With r2SCAN, we obtain for YBiO3 (R-3) an electric field gradient (EFG) Vzz at oxygen nuclei of 4.18 ×10²¹ V/m², an asymmetry parameter η of the O EFG tensor of 0.70, a magnitude of the O quadrupole coupling constant of 2.59 MHz and a highest ν_NQR(O) of 0.719 MHz. With r2SCAN, we obtain for Sr2AgZn3Ge4 (P-4m2) a mean Bader charge on strontium atoms of 1.40 e, a mean Bader charge on silver atoms of -0.33 e, a mean Bader charge on zinc atoms of 0.05 e and a mean Bader charge on germanium atoms of -0.65 e. Calculations on CuMnSn2Te5 (Cmc21) with r2SCAN+rVV10 yield a resistivity–mean free path product along the worst axis of 55.4 ×10⁻¹⁶ Ω m² and a current spin polarization of 39 %. Calculations on U4CoGa12 (Im-3m) with r2SCAN yield a Fermi-level density of states g(EF) in the presence of SOC of 0.32 per eV per atom. With r2SCAN+rVV10, we obtain for Ga2Te5 (Cmc21) a mean atomic volume of 32 Å³/atom. Calculations on La2Y3Ge4 (P21/c) with r2SCAN yield a calculated Eg of 0.0 eV. With r2SCAN, we obtain for V2Mo (I4/mmm) a spectral reflectance R(λ) at 450 nm of 57 %, a spectral reflectance R(λ) at 550 nm of 60 %, a spectral reflectance R(λ) at 633 nm of 60 % and a spectral reflectance R(λ) at 650 nm of 61 %. With r2SCAN+U+rVV10, we obtain for Cs3CrBr6 (P21/c) a mean atomic volume of 38 Å³/atom. With r2SCAN, we obtain for TiV2PdN (P4/mmm) a free-carrier plasma frequency of 2.45 eV, a square root of the mean-square Fermi velocity of 2.71 ×10⁵ m/s, a ρ0 × λ of 25.5 ×10⁻¹⁶ Ω m², a minimum plasma energy ħω_p of 1.96 eV, a largest principal value of ωp of 3.20 eV and a product of resistivity and electron mean free path along the most favourable axis of 16.4 ×10⁻¹⁶ Ω m². Calculations on Ca2MnPd4As3 (P-4m2) with r2SCAN yield a density of states at the Fermi level of 0.50 per eV per atom. Calculations on Tl2AgBiBr6 (P21/c) with r2SCAN+rVV10 yield an electric field gradient (EFG) Vzz at thallium nuclei of -3.74 ×10²¹ V/m², an asymmetry parameter η of the Tl EFG tensor of 0.09, an electric field gradient (EFG) Vzz at silver nuclei of 1.63 ×10²¹ V/m², an asymmetry parameter η of the Ag EFG tensor of 0.52, an electric field gradient (EFG) Vzz at bismuth nuclei of 1.96 ×10²¹ V/m² and an asymmetry parameter η of the Bi EFG tensor of 0.51. Calculations on K2Co2PaO6 (P1) with r2SCAN+U yield a mean atomic volume of 17 Å³/atom. Calculations on Sc4P3Se (Cmmm) with r2SCAN yield a L* of 66, a CIELAB red-green coordinate a* of -1, a CIELAB b* of -3 and a colour coordinate C* (CIELAB) of 3. Calculations on MnVCl4 (Imma) with r2SCAN+U shifted to the HSE06 gap yield a RI at 589 nm (along a) of 1.85, a nb(589 nm) of 1.84 and a refractive index nc at 589 nm of 1.85. With r2SCAN, we obtain for BaRu3Ge6 (Cmcm) a mean Bader charge on barium atoms of 1.29 e, a mean Bader charge on ruthenium atoms of -0.50 e and a mean Bader charge on germanium atoms of 0.04 e. Calculations on Ba2Sr6In (Pm) with r2SCAN yield a net magnetization of 0.0 μ_B/atom.